| formula | symmetry | system | method | remark | result |
|---|---|---|---|---|---|
| AlFeCo2 | Fm-3m | under uniaxial strain of -3.6% in the [001] direction, other dimensions fixed | SevenNet-l3i5 (machine-learned potential) | - | softest optical mode frequency at q = 0 (negative if unstable) 195.8 cm-1 |
| AgCuSr | P-6m2 | - | GGA-PBEsol | without LO-TO splitting | highest-frequency Γ mode without LO–TO splitting 171 cm-1 |
| ordered Hf0.5Zr0.5Mn2 | F-43m | -1% axial strain in the [110] direction | GGA-PBEsol | - | calculated band-gap energy 0.00 eV |
| Al3Pd4La | R-3m | - | GGA-PBEsol | - | V/N 17.3 A^3/atom |
| ordered Mg0.5Cd0.5Se | Cm | - | PET-OMAD-S (machine-learned potential) | - | transverse wave speed cT in a polycrystalline solid 1.662 km/s; θD from elastic constants 185.8 K |
| WZrSi | Ima2 | - | r²SCAN | - | cell length a 5.120 Å; b-axis length 6.286 Å; lattice parameter c 6.189 Å; density 10.11 g/cc; average nearest-neighbor distance 2.622 Å |
| CaInAsO | P63mc | - | r2SCAN+D3(BJ)-ATM | - | formation enthalpy -1.65 eV per atom |
| In2AuAgZr8 | C2/m | - | r2SCAN+SOC | - | density of states within about 0.4 eV of the Fermi energy 0.874 states/eV per atom |